Computed values

reaction Rh(hfac)(CO)2* → Rh(CO)2* + hfac* on Rh(211) precovered with 1.1 hfac per nm², 1.78 nm² cell, hfac: hexafluoroacetylacetonate; optB88-vdW//rev-vdW-DF2 (remark: the same calculation in rev-vdW-DF2 missed its lab check on clean surfaces' barriers; DFT didn't follow the whole path; it binds differently on the clean surface; the clean surface's value is doubtful); energy of the transition state less that on the clean surface, both relative to the gas: 1.42 eV
fluorine incorporated in place of oxygen in an amorphous In-Zn-O network (In-to-Zn ratio of 1 to 1), on a fourfold-coordinated O site with In neighbors at 2.10, 2.14, 2.17 and 2.18 Å in the defect-free host; HISS (remark: a learned potential made the glass; not checked against measurements; one site in one model); Fermi level, counted upwards from the conduction band minimum, at which the ion takes two electrons and parts into a neutral O vacancy and a distant ion (charge +1): 0.36 eV
one excess Ca atom in hydrogenated a-Si with 10% H, charge state 0, ground-state site in each structural model, averaged over models; r2SCAN (remark: this method missed its lab check; a learned potential made the glass); distance from Ca to its nearest atom: 2.50 Å
amorphous In-Ga-Zn oxide (In:Ga:Zn = 3:2:1), 15 non-hydroxyl O atoms (those within 4 Å of the defect) at interstitial H (charge +1; as a hydroxyl; nearest metals Zn at 2.3 Å, Ga at 2.4 Å, In at 2.6 Å, Ga at 3.0 Å and In at 3.0 Å); r2SCAN (remark: not checked against measurements; a learned potential made the glass; without the cell's charged background, about 0.2 eV higher per unit of positive charge); mean initial-state O 1s binding-energy shift (relative to the same atoms without the defect): 0.03 eV
ZnS [F-43m, cubic], substitutional Be on the Zn site at the (111) intrinsic stacking fault, net charge 0 e; r2SCAN; Bader charge of Be (on the site nearest the fault plane): 1.68 e; distance from Be to its nearest atom (on the site nearest the fault plane): 2.163 Å; Bader charge of Be (far from the fault): 1.68 e; distance from Be to its nearest atom (far from the fault): 2.161 Å; relaxation volume (far from the fault): -11.5 Å³
amorphous 5:1:3 indium-gallium-zinc oxide, O atom (of a hydroxyl; neighbours In at 2.18 Å (which has 5 O), In at 2.20 Å (6 O), Zn at 2.38 Å (5 O); H at 0.998 Å; 1.0 Å from the defect) at interstitial H (charge +1; as a hydroxyl; nearest metals Zn at 2.4 Å, Ga at 2.4 Å, In at 2.4 Å, In at 2.5 Å and Zn at 2.6 Å), broadening width 1 eV, energies corrected to reproduce the experimental peak in ZnO; LAK with a full core hole on r2SCAN geometries (remark: such values missed their lab check; a learned potential made the glass); onset of the O K-edge absorption (where the cross-section reaches 0.25 Mb): 533.22 eV; centroid of the O K-edge absorption (over 528 to 548 eV): 539.19 eV; peak energy of the O K-edge absorption (the only peak): 538.6 eV
gaseous tBuCl, name: tert-butyl chloride; binary-encounter-Bethe (BEB) theory on G0W0 levels//ωB97X-D3(BJ) (remark: not checked against measurements); total electron-impact ionization cross section at 12 eV: 0.262 Å²; total electron-impact ionization cross section at 15 eV: 1.67 Å²; total electron-impact ionization cross section at 20 eV: 5.15 Å²; total electron-impact ionization cross section at 30 eV: 10.2 Å²; total electron-impact ionization cross section at 50 eV: 14.3 Å²; total electron-impact ionization cross section at 70 eV: 15.0 Å²
amorphous SiO_x (x = 1.5) in a supercell of composition Si44O66, one N2 molecule, energetically preferred site in one glass model, centered 3.02 Å from the nearest atom of the unperturbed network, closest approach N–O at 2.94 Å; r2SCAN+rVV10 (remark: not checked against measurements; the glass is a bond-switching model); solution energy (from the free gas, negative if bound): -0.26 eV; zero-point correction to the solution energy: 0.03 eV
rhombohedral LaAlO3 [R-3c], Sb on Al's site, net spin 1 μB at charge +1 and 0 μB at charge 0; HISS (remark: one charge is never the lowest (negative U); such values missed their lab check); emission width at 0 K (hole capture at charge 0): 0.59 eV
reaction Si2Cl6* → SiCl2SiCl3* + Cl* on Si-terminated PtSi(011) (axes b < a < c) precovered with 5.7 Cl per nm², 1.58 nm² surface supercell; RPBE//rev-vdW-DF2 (remark: the surface itself rearranges; DFT didn't follow the whole path; it binds differently on the clean surface); energy of the transition state less that on the clean surface, both relative to the gas: 2.48 eV
H-saturated Si(100)-2×1 (two H per dimer, one on each Si), band of the C-C stretch of CH3 bonded to C (the 3rd highest in wavenumber of 3 such; 2 modes per cell) at the reacting site after the step Si-H* + Mo(NtBu)2(NMe2)2 → Si-Mo(NtBu)2(NMe2)* + HNMe2, 1.2 nm² supercell; PBEsol (remark: not checked against measurements; the product may have lower forms; rough, from few k-points); infrared intensity (per cell, summed over both in-plane directions): 25 km/mol
breakdown of CHOH already adsorbed on iridium (100) into CH* and OH*; optB88-vdW//rev-vdW-DF2 (remark: the same calculation in rev-vdW-DF2 missed its lab check); activation barrier from the adsorbed reactant: 0.44 eV
O vacancy with added H and F near the interface of orthorhombic Hf0.5Zr0.5O2(100) on amorphous SiO2, 0.3 Å from interface 1, on the orthorhombic Hf0.5Zr0.5O2 side; TASK (remark: one site in one model; a metastable level in HSE06; the same calculation in HSE06 missed its lab check); transition level above valence band of orthorhombic Hf0.5Zr0.5O2 (+2/+1): 4.43 eV; transition level above valence band of orthorhombic Hf0.5Zr0.5O2 (+1/0): 1.73 eV; transition level above valence band of orthorhombic Hf0.5Zr0.5O2 (0/-1): 4.73 eV; transition level above valence band of orthorhombic Hf0.5Zr0.5O2 (-1/-2): 4.32 eV
amorphous In-Ga-Zn oxide (In:Ga:Zn = 2:1:2), O atom (bonded to 3 In and 1 Ga; 2.96 Å from the defect) at an O vacancy (charge 0; the missing O was bonded to 2 In and 1 Ga; nearest metals In at 1.5 Å, In at 2.0 Å, Ga at 2.1 Å, Ga at 3.2 Å and Zn at 3.4 Å); r2SCAN (remark: such values missed their lab check; a learned potential made the glass); quadrupole coupling C_Q of ¹⁷O: 2.58 MHz; field-gradient asymmetry η: 0.18
rearranged form of bare monoclinic ZrO2(001), after replacing 0.9 O per nm² by S, surface unit cell of 1.07 nm²; r2SCAN+rVV10; mean Bader charge (added S bonded to 3 Zr): -1.24 e; mean S-Zr bond length (added S bonded to 3 Zr): 2.729 Å
germanium on the gallium site near the interface of SiO2 on polar-face GaN, interface 1 (SiO2 on Ga-polar GaN(0001)), 3.2 Å into the GaN; HISS (remark: one site in one model; the same calculation in HSE06 missed its lab check); transition level above valence band of GaN (+1/0): 3.41 eV
a-In-Ga-O (cation ratio In:Ga = 1:2), 14 O atoms (those within 4 Å of the defect) at an O vacancy holding one H (charge -1; as H on metal; the missing O was bonded to 1 In and 2 Ga; nearest metals Ga at 1.7 Å, Ga at 1.9 Å, In at 2.2 Å, In at 3.2 Å and Ga at 3.5 Å); r2SCAN (remark: not checked against measurements; a learned potential made the glass; the structure isn't a minimum in HSE06; metals trap two of the electrons, and in HSE06 such forms are almost never as stable as charge +1; without the cell's charged background, about 0.2 eV higher per unit of positive charge); mean initial-state O 1s binding-energy shift (relative to the same atoms without the defect): -0.03 eV
cubic Y2O3, (V_Y–N_O) defect complex, C1-symmetric defect with net charge 0; HSE06 at r2SCAN's lattice; bond length N-O (at the defect): 1.248 Å
clean TiN(100) slab, surface Ti atom (bonded to 5 N, and to N of the adsorbate; 0.1 Å below the adsorbate-free surface's top heavy atom) beside intact adsorbed MeNH2, surface concentration Γ = 0.86 nm⁻²; r2SCAN ΔSCF on r2SCAN+rVV10 geometries (remark: its lab check passed, but had no case like this); core-level Ti 2p3/2 binding-energy shift (relative to the substrate's own line): 0.15 eV; initial-state part of the Ti 2p3/2 shift (relative to the substrate's own line): 0.22 eV; final-state (screening) part of the Ti 2p3/2 shift (relative to the substrate's own line): -0.07 eV
amorphous In-Zn oxide (In:Zn = 1:5), Zn atom (neighbours O at 1.93, 1.94 and 2.02 Å; H at 1.69 Å; nearest metal Zn at 2.70 Å; 1.69 Å from the defect) at an O vacancy holding one H (charge +1; as H on metal; the missing O was bonded to 1 In and 3 Zn; nearest metals Zn at 2.0 Å, Zn at 2.2 Å, In at 2.6 Å, Zn at 2.7 Å and Zn at 3.2 Å); r2SCAN ΔSCF (remark: not checked against measurements; a learned potential made the glass; without the cell's charged background, about 0.2 eV higher per unit of positive charge); core-level Zn 2p binding-energy shift (relative to its element's mean in the defect-free film): 0.09 eV
baddeleyite-type HfO2, (V_Hf–W_Hf) defect complex, M_tot = 1 μ_B at q = +1, M_tot = 0 μ_B at q = 0, metastable state at q = 0; DD-r2SCAN (remark: one charge is never the lowest (negative U)); transition level above valence band (+1/0): 2.23 eV; transition level below conduction band (+1/0): 4.35 eV
nitrogen incorporated in place of oxygen in an amorphous In-Ga-O network (In-to-Ga ratio of 1 to 5), O site, originally CN = 3 with r(O–Ga) = 1.84, 1.85, 2.14 Å; r2SCAN (remark: a learned potential made the glass; not checked against measurements, and a related check on crystals missed; one site in one model); transition level above valence band (+1/-1): 1.46 eV
first transition state (TS1) of Si–O bond cleavage by H2O, assisted by HF, in the Si(OH)2F-OSi(OH)3 cluster model of SiO2 in water, 3 further explicit waters, etchant at 1 mol/L, associative path; at this point: Si-O forms and H transfer; ωB97M-V/SMD//B3LYP-D4; Si-O Wiberg bond order (bond to the leaving group): 0.67; intrinsic atomic orbital charge on the central Si: 1.93 e; intrinsic atomic orbital charge on the leaving O: -1.02 e; Si-O Wiberg bond order (forming bond): 0.43
amorphous In-Ga-Zn oxide (In:Ga:Zn = 2:3:1), O atom (bonded to 1 In and 2 Ga; to 2 In and 2 Ga without the defect; 3.19 Å from the defect) at an O vacancy (charge +2; the missing O was bonded to 3 In; nearest metals In at 2.2 Å, In at 2.4 Å, In at 2.7 Å, Ga at 2.8 Å and Zn at 3.3 Å); LAK on r2SCAN geometries (remark: such values missed their lab check; a learned potential made the glass); quadrupole coupling C_Q of ¹⁷O: 4.44 MHz
As vacancy near the Al2O3/GaAs(001) interface with As termination, 6.5 Å into the GaAs from interface 1, the upper As-terminated (001) face of GaAs against Al2O3, at a site bonded to 4 Ga; r2SCAN (remark: one site in one model; shallow levels aren't counted; the defect moves or rebonds away from this site); stable charge with the Fermi level at the VBM of GaAs: 1 e; stable charge with the Fermi level at the CBM of GaAs: -3 e
β-phase ZrF4(-111), reaction Zr(NMe2)2* + F* + HNMe2(g) → Zr(NMe2)3* + HF(g) at a top Zr atom (originally bonded to 6 F), surface unit cell of 1.80 nm²; ωB97M-V//r2SCAN+rVV10 (remark: not checked against measurements; a state may be metastable); reaction energy of the ligand's uptake: 1.51 eV
homogeneous gas-phase protolytic reaction between WCl2F4 and HCl producing WCl3F3 and HF; PW6B95-D3(BJ)//ωB97X-D3(BJ) (remark: the same calculation in ωB97M-V missed its lab check on transition metals' reaction enthalpies); reaction enthalpy at 298 K: 31.5 kJ/mol
bare RuAl(110), O atom (bonded to H and C, and to Ru of the surface) of intact adsorbed phenol, coverage 1.00 per nm²; RPBE ΔSCF on r2SCAN+rVV10 geometries (remark: not checked against measurements); core-level O 1s binding-energy shift (relative to O bonded to H and C in gaseous phenol, after adding the adsorbate-free surface's work function): -1.27 eV
gas-phase reaction Ru(C2H5)Cp(CO) + Si(NH2)(OSiH3)3 → RuH(NHSi(OSiH3)3)(C2H5)Cp(CO), second reactant: a molecular model of an amino group on oxide; surface modeled: silicon oxynitride; PBE0-D3(BJ)//ωB97X-D3(BJ) (remark: not checked against measurements; a species has a lower, rearranged form); reaction enthalpy at 298 K: 41.0 kJ/mol
La2Hf2O7 glass, reaction Hf-O + H2 → Hf-H + H-O of one molecule with one Hf-O bond, at one 2.15 Å bond picked for a low transition state and for a low product, with the attacked Hf bonded to 6 O, and the leaving O to 2 Hf and 2 La at angles of 90°, 123° and 126° to the bond; transition-state theory on r2SCAN+rVV10 (remark: not checked against measurements; a learned potential made the glass; other bonds change too; the search is unsure in glasses with a metal; the energy may include a settling of the glass; no tunnelling or back reaction); log10 of the rate per bond in s⁻¹ (in equilibrium with the gas at 1 bar, 400 °C): 2.1; log10 of the rate per bond in s⁻¹ (in equilibrium with the gas at 1 bar, 900 °C): 4.0
one Ga atom on free-standing monolayer 1H-MoTe2 with two Te vacancies, one in each face and as close as they can be, where it lands, in a periodic sheet of 61 atoms; HSE06+rVV10 on r2SCAN+rVV10 geometries; highest filled level relative to the vacuum (on the atom's side): -5.10 eV; lowest empty level relative to the vacuum (on the atom's side): -4.10 eV
gaseous Fe(CO)2(NO)2, name: dicarbonyldinitrosyliron; PBE0-D3(BJ)//ωB97X-D3(BJ) (remark: not checked against measurements); vertical ionization energy: 8.14 eV